GGA-PBEsol run on ruthenium metal [P63/mmc], cobalt impurity atom on the (0001) facet, unreconstructed vicinal (01-19) surface, close-packed A-type step (square microfacet), alternating A and B steps, average terrace width 10.5 Å, one Co per 8.1 Å of step length (remark: the same calculation in r2SCAN+rVV10 missed its lab check) finished: step binding energy (most stable step site vs. most stable terrace site, positive if the step is favored) = 0.27 eV, ΔE_step per unit step length (Co, terrace → step) = -33 meV/Å, dilute-limit Boltzmann estimate of log10(best step site occupancy/best terrace site occupancy) at 25 °C = 4.5, dilute-limit Boltzmann estimate of log10(best step site occupancy/best terrace site occupancy) at 200 °C = 2.9, dilute-limit Boltzmann estimate of log10(best step site occupancy/best terrace site occupancy) at 400 °C = 2.0
RPBE on rescaled PBEsol geometries run on W [Im-3m], solute Mo on the (110) surface, unreconstructed, with the step along [1-11], on the vicinal (5 4 -1) surface with terraces 11.6 Å wide, one Mo per 8.2 Å of step (remark: the same calculation in r2SCAN+rVV10 missed its lab check) finished: step binding energy (most stable step site vs. most stable terrace site, positive if the step is favored) = 0.16 eV, ΔE_step per unit step length (Mo, terrace → step) = -19 meV/Å, dilute-limit Boltzmann estimate of log10(best step site occupancy/best terrace site occupancy) at 25 °C = 2.6, dilute-limit Boltzmann estimate of log10(best step site occupancy/best terrace site occupancy) at 200 °C = 1.7, dilute-limit Boltzmann estimate of log10(best step site occupancy/best terrace site occupancy) at 400 °C = 1.2
RPBE on rescaled PBEsol geometries run on titanium mononitride [Fm-3m], H atom adsorption on the (100) surface, surface: vicinal (501) (no reconstruction), step-edge direction: [010], terrace width: 10.5 Å, coverage: 1 H per 8.4 Å of step (remark: the same calculation in r2SCAN+rVV10 missed its lab check; a single point with large forces left, so relaxing it would change the energy) finished: step binding energy (most stable step site vs. most stable terrace site, positive if the step is favored) = 0.90 eV, ΔE_step per unit step length (H, terrace → step) = -105 meV/Å, dilute-limit Boltzmann estimate of log10(best step site occupancy/best terrace site occupancy) at 25 °C = 15.2, dilute-limit Boltzmann estimate of log10(best step site occupancy/best terrace site occupancy) at 200 °C = 9.6, dilute-limit Boltzmann estimate of log10(best step site occupancy/best terrace site occupancy) at 400 °C = 6.7
RPBE on rescaled PBEsol geometries run on copper [Fm-3m], gold impurity atom on the (111) facet, non-reconstructed (557) vicinal, terraces 12.4 Å across bounded by close-packed type-A steps (square-faceted risers), Au line density 1 per 7.6 Å of step (remark: the same calculation in r2SCAN+rVV10 missed its lab check; the binding is too near zero to tell its sign) finished: step binding energy (most stable step site vs. most stable terrace site, positive if the step is favored) = 0.05 eV, ΔE_step per unit step length (Au, terrace → step) = -7 meV/Å, dilute-limit Boltzmann estimate of log10(best step site occupancy/best terrace site occupancy) at 25 °C = 0.9, dilute-limit Boltzmann estimate of log10(best step site occupancy/best terrace site occupancy) at 200 °C = 0.6, dilute-limit Boltzmann estimate of log10(best step site occupancy/best terrace site occupancy) at 400 °C = 0.4